We ran hybrid DFT (HSE06) on a C vacancy near the interface of SiO2 on the polar faces of 4H-SiC (model 3) (SiO2 on C-face 4H-SiC(000-1), interface 2, 0.7 Å deep in the 4H-SiC, site with 4 Si neighbours) (remark: one site in one model; a metastable level; this method missed its lab check) and found that its E_opt(-1 → -2) above EV of 4H-SiC is 3.64 eV, its lattice relaxation energy following the vertical -1 → -2 transition is 0.61 eV, its E_opt(-2 → -1) above EV of 4H-SiC is 2.42 eV, its lattice relaxation energy following the vertical -2 → -1 transition is 0.60 eV and its configuration-coordinate difference ΔQ between the -1 and -2 charge states is 2.3 amu^½ Å. When Si on Hf's site in HfZrO4 (Pc) (net spin 0 μB at charge 0 and 1 μB at charge -1, in a metastable form at charge 0) is calculated with DFT (r2SCAN) (remark: the host also self-traps holes; such barriers missed their lab check, and real ones can be far lower), the classical h⁺ capture barrier (CCD curve crossing, q_initial = -1) is 2.05 eV. We ran DFT (r2SCAN) on ZnTe (F-43m) at 6.25% As occupancy of the Te site (1.1×10²¹ As atoms per cm³) (neutral dopant repeated periodically, cell clamped at the dopant-free r2SCAN+rVV10 lattice, SO coupling ignored) (remark: not checked against measurements) and found that its Fermi level position below the valence band maximum is 0.231 eV and its EC − EF is 1.996 eV. When dicobalt hexacarbonyl tert-butylacetylene adsorbed on bare RuAl(110) (coverage 1.00 × 10¹⁴ cm⁻², molecular state) is calculated with r2SCAN+rVV10 (remark: partly dissociated, with a bond stretched by over 18%; at best metastable, as a reacted form is lower in r2SCAN+rVV10), the largest Co-C bond length change upon adsorption is 1.631 Å and the largest change in Co-Co bond length on adsorption is 0.158 Å. We ran r2SCAN on r2SCAN+rVV10 geometries on a surface Ge atom (bonded to H and 2 Ge, and to F of the adsorbate; 1.5 Å below the adsorbate-free surface's top heavy atom) beside reacted XeF2 (split into Xe (with no bond to the surface) and 2 × F (on Ge)) on (OH + H)/Ge(100)-(2×1) (one pair per dimer, all OH on one side of the row) (adsorbate coverage of 0.78 per nm²) (remark: other products may be lower) and found that its ground-state QTAIM charge of Ge is 0.98 e and its Ge Bader charge (core-hole state, incl. hole charge) is 0.84 e. When the aqueous conversion of [Ba(H3SiO4)(H2O)8]⁺ (capped square antiprismatic, singlet, ligand bound by 1 OH, protonated at O ×2 and coordinated O) to [Ba(H3SiO4)(H2O)7]⁺ (dodecahedral, singlet, ligand bound by 1 OH, protonated at O ×2 and coordinated O) (balanced by liquid water; ligand, in any protonation state: silicate) is calculated with PBE0-D3(BJ)/SMD//B3LYP-D4 with no outer waters (remark: not checked against measurements), the ΔG°(25 °C) is 2.4 kJ mol⁻¹. When the P_Si–H complex near the Si(001)/HfO2 interface (3.1 Å deep in Si, interface 1, top HfO2/Si(001) interface) is calculated with DFT (r2SCAN) (remark: one site in one model; its depth differs with its charge; not checked against measurements), the binding energy of H relative to a free H atom (positive if bound), charge state +1 before and after binding is 1.11 eV, the Eb vs. free H atom (EF = EV of Si, positive if bound) is 3.07 eV, the H detachment energy to a free atom (electron chemical potential at Si midgap, positive if bound) is 2.69 eV and the E_bind (isolated H atom reference, EF = E_CBM(Si), > 0 if bound) is 2.31 eV. When interstitial lithium paired with magnesium incorporated on the silicon sublattice in α-quartz SiO2 (P3_221) (M_tot = 1 μ_B at q = +2, M_tot = 2 μ_B at q = +1, metastable state at q = +1) is calculated with HISS (remark: it has rearranged away from the named sites; the same atoms are lower as another defect; a lower electronic state was found; one vibration describes it poorly; such values missed their lab check), the Huang–Rhys factor in charge state +2, starting from the geometry of charge state +1 is 28, the effective phonon energy ħΩ in charge state +2, along the +2/+1 configuration coordinate is 66 meV, the Huang–Rhys factor in charge state +1, starting from the geometry of charge state +2 is 330, the effective phonon energy ħΩ in charge state +1, along the +2/+1 configuration coordinate is 16 meV and the emission linewidth at 0 K for electron capture by the +2 charge state is 1.11 eV. When an O atom (bonded to 2 In and 1 Ga at 1.80 to 2.22 Å) in amorphous InGaO_x (In/Ga = 1/2) (defect-free, melt-quenched sample 7) is calculated with DFT (r2SCAN) (remark: such values missed their lab check; a learned potential made the glass), the ¹⁷O QCC (C_Q) is 4.32 MHz and the EFG asymmetry parameter η is 0.33. We ran r2SCAN + T-matrix and Boltzmann transport on iridium incorporated on the silicon sublattice in β-Si3N4 (P6_3/m) (q = +1, defect density 1×10²⁰ cm⁻³, without phonon-carrier scattering, orientational average) (remark: this method missed its lab check on dopants that give free carriers; the defect's scattering is probably a little low; this method makes the pure crystal's conductivity far too high) and found that its phonon thermal conductivity at 300 K with defect-induced force-constant changes but no mass difference is 91.8 W/m·K. When the band of the Mo-Cl stretch of Cl bonded to Mo (mixed with the skeletal bend at Hf bonded to N and six O; one mode per cell) at the reacting site after the step N-H* + MoO2Cl2 → N-MoO2Cl* + HCl on aminated monoclinic HfO2(001) with 3.8 bridging NH2 and 3.8 bridging OH per nm² (simulation cell of 1.1 nm²) is calculated with DFT (PBEsol) (remark: the product may have lower forms), the mean bond length ⟨r⟩ of the stretching bonds is 2.348 Å. When an O atom (bonded to 3 In; 3.56 Å from the defect) at interstitial H (charge -1; as H on metal; nearest metals Ga at 1.6 Å, In at 2.4 Å, In at 3.1 Å, In at 3.3 Å and Ga at 3.6 Å) in amorphous In-Ga oxide (In:Ga = 3:1) is calculated with DFT (r2SCAN) (remark: such values missed their lab check; a learned potential made the glass; usually not the lowest form at this charge; includes a lasting rearrangement of the glass), the ¹⁷O QCC (C_Q) is 5.31 MHz and the EFG asymmetry parameter η is 0.49. We ran rev-vdW-DF2 on P in place of one Ru atom 4.4 Å below the Ru(10-11) surface (remark: this method missed its lab check on pure metals) and found that its ΔE for host + PH3(g) → host with P in place of one Ru + 3/2 H2(g) + Ru(s) is 0.20 eV. We ran transition-state theory with Eckart tunneling on PW6B95-D3(BJ)//ωB97X-D3(BJ) on the vapor-phase ligand metathesis of SiCl(CH3)3 with GeH4 giving SiHCl(CH3)2 and GeH3CH3 (remark: not checked against measurements) and found that its log₁₀ of the rate coefficient in cm³ molecule⁻¹ s⁻¹ at 100 °C in the high-pressure limit is -56.6, its log₁₀ of the rate coefficient in cm³ molecule⁻¹ s⁻¹ at 200 °C in the high-pressure limit is -47.6, its log₁₀ of the rate coefficient in cm³ molecule⁻¹ s⁻¹ at 300 °C in the high-pressure limit is -41.7 and its log₁₀ of the rate coefficient in cm³ molecule⁻¹ s⁻¹ at 400 °C in the high-pressure limit is -37.5. When an O atom (bonded to 3 Co of the surface; one of 2 alike) of the adsorbed product of the step O2 → O* + O* (O2 dissociates at its O-O bond) on clean Co(0001) (adsorbate coverage of 1.19 per nm²) is calculated with r2SCAN+rVV10 (remark: the product may have lower forms), the distance from O to the nearest surface Co atom is 1.83 Å, the longest O–Co bond length to the surface is 1.92 Å and the Δz above the uppermost heavy atom of the adsorbate-free surface is 1.2 Å. We ran DFT (r2SCAN) on an O atom (bonded to 4 Zn; 2.93 Å from the defect) at an O vacancy holding two H (charge +2; as one H on metal and a hydroxyl; the missing O was bonded to 2 In and 2 Zn; nearest metals Zn at 1.9 Å, In at 2.4 Å, Zn at 2.7 Å, In at 2.7 Å and Zn at 3.1 Å) in amorphous InZnO_x (In/Zn = 1/2) (remark: such values missed their lab check; a learned potential made the glass) and found that its ¹⁷O QCC (C_Q) is -3.64 MHz and its EFG asymmetry parameter η is 0.74. We ran optB88-vdW//rev-vdW-DF2 on the elementary step HI_ad → H_ad + I_ad on the Ir(111) surface in the presence of 2.9 coadsorbed PF3 per nm² (A = 1.03 nm²) (remark: the same calculation in rev-vdW-DF2 missed its lab check on clean surfaces' barriers; the saddle is mainly another motion than the bond's breaking) and found that its Ea from the adsorbed reactant is 0.14 eV and its reverse activation energy relative to the separately adsorbed products is 1.70 eV. We ran DFT (r2SCAN) on an O atom (bonded to 3 In and 1 Ga at 1.86 to 2.41 Å) in amorphous 10:1:1 indium-gallium-zinc oxide (defect-free, melt-quenched sample 5) (remark: such values missed their lab check; a learned potential made the glass) and found that its ¹⁷O QCC (C_Q) is 3.78 MHz and its EFG asymmetry parameter η is 0.80. We ran RPBE//r2SCAN+rVV10 on the reaction Mg* + Zn(CH3)2(g) → [1 Zn in Mg's place]* + Mg(CH3)2(g) at a top Mg atom (originally bonded to 5 O) on bare MgO(100) (1.41 nm² cell) (remark: not checked against measurements) and found that its ΔE_conv is 3.02 eV. When the aqueous cleavage of the Si-Br bond of Si(SiH3)3-Br (a cluster model of silicon after a halogen's etch) by water (4 further explicit waters, in pure water, associative path) is calculated with PBE0-D3(BJ)/SMD//B3LYP-D4 (remark: this method missed its lab check; rough, as its top isn't a saddle), the effective activation Gibbs energy at 25 °C (maximum rise above the lowest preceding minimum, reactants included) is 39.7 kJ mol⁻¹ and the log10 of the per-bond transition state theory rate in s⁻¹ at 25 °C in pure H2O is 5.8. When an As vacancy near the interface of Al0.25Ga0.75As strained in-plane to the GaAs(001) lattice (Al0.25Ga0.75As side of interface 1, d = 5.0 Å, NN = 1 Al + 3 Ga) is calculated with hybrid DFT (HSE06) (remark: one site in one model), the total spin moment in charge state -1 is 0.00 μB and the shortest distance between neighboring atoms across the vacancy, Al-Ga, charge state -1 is 2.81 Å. We ran rev-vdW-DF2 on an ordered monolayer of the aminosilane C8H21NSi (O-H* + R-SiMe2(NMe2) → O-SiMe2R* + HNMe2, R = butyl) on Si(111), with one OH on each top Si atom (2.61 molecules per nm², 1 per cell) (remark: this kind of calculation missed its lab check; such tilts were far too large) and found that its chain tilt θt away from the perpendicular to the surface is 30 degrees. When Ni on Al's site in alpha-Al2O3 (R-3c) (charge -2, spin 1/2, about C1 symmetry, nucleus: O with 3 Al at 1.78 to 1.86 Å and 1 Ni at 1.98 Å, 1.98 Å from the atom with the most spin) is calculated with r2SCAN on HSE06 geometries, the oxygen-17 quadrupole coupling constant (QCC) is 2.01 MHz and the ∫(ρ↑ − ρ↓) dV over the atom's Voronoi cell is 0.008 electrons. When strontium incorporated on the zirconium sublattice in monoclinic ZrO2 (P2_1/c) (M_tot = 2 μ_B at q = +2, M_tot = 1 μ_B at q = +1, metastable state at q = +1) is calculated with DD-r2SCAN (remark: the same atoms are lower as another defect; the host also self-traps holes; such values missed their lab check), the E_abs for hole photoemission to the valence band from q = +2 (vertical) is 2.22 eV.